First-principles data

At the r2SCAN+D3(BJ) level, β-quartz SiO2 (under uniaxial strain of +1.5% in the [1-100] direction) (remark: doubtful) shows a mh* (harmonic average over directions) of 2.448 mₑ.